Simulation summary

According to SOGGA, the point defect Ni_{Ag} in chalcopyrite AgAlTe2 (1 of 8 replaced) has a substitution energy of 0.79 eV.
According to HSE, Mo substituting for Ti in TiRu3RhAl3 [P4mm] (1 in 4) (remark: doubtful) has a substitution energy of 2.19 eV.
According to DFT-LDA, the point defect Sn_{Ga} in GaNTi2 MAX phase (1 of 8 replaced) (remark: doubtful: it includes the strain energy of another functional's geometry) has a substitution energy of 0.33 eV.
At the PET-MAD-S 1.6 (machine-learned potential) level, Nb substituting for Sc (next to 4 In and 8 Sc) in Sc6InGa [P4/mmm] (1 in 24) shows a substitution energy of 0.69 eV.
At the r2SCAN+D3(BJ)-ATM level, the point defect Hf_{Ta} in Rh6TaV [P4/mmm, No. 123] (1 of 4 replaced) shows a substitution energy of -0.63 eV.
According to r2SCAN+D3(BJ), the point defect P_{O} (site 1 of 2) in HfMgO6Y2 [R3, No. 146] (1 of 24 replaced) has a substitution energy of 8.06 eV.
According to vdW-DF, Zn substituting for Hg (next to 2 Se and 2 Te) in Hg3SeTe2 [Imm2] (1 in 15) (remark: doubtful: it includes the strain energy of another functional's geometry) has a substitution energy of -0.64 eV.
At the BEEF-vdW level, the point defect P_{As} in As4In2SnZn [I-42m, No. 121] (1 of 16 replaced) (remark: doubtful: it includes the strain energy of another functional's geometry) shows a substitution energy of 0.01 eV.
At the GGA-PBEsol level, the point defect Te_{Mg} in ilmenite MgO3Ti (1 of 8 replaced) shows a substitution energy of 7.97 eV.
At the GGA-PBEsol level, the point defect Ru_{Cu} in BC4CuN4 [P-43m, No. 215] (1 of 4 replaced) shows a substitution energy of 2.86 eV.
At the r²SCAN level, In substituting for B (site 3 of 3) in AlB6N7 [C2] (1 in 24) shows a substitution energy of 7.23 eV.
According to GGA-PBEsol, the point defect La_{Sc} (site 2 of 2) in O3ScY [R3, No. 146] (1 of 8 replaced) has a substitution energy of 0.22 eV.
According to PET-OMat-S (machine-learned potential), the point defect Sr_{Bi} (site 2 of 2) in rhombohedral BaBiO3 (1 of 8 replaced) has a substitution energy of -2.63 eV.
At the r²SCAN level, Ga substituting for Al (next to 6 Ag and 4 Al) in YAg7Al5 [C2] (1 in 10) shows a substitution energy of 0.11 eV.
According to PET-OMat-S (machine-learned potential), the point defect Na_{Zr} (site 1 of 3) in ordered Hf0.5Zr1.5SnN [P3m1, No. 156] (1 of 12 replaced) has a substitution energy of 1.77 eV.
At the r²SCAN level, Sr substituting for Ca in Ca2SnO4 [Pbam] (1 in 8) shows a substitution energy of 0.59 eV.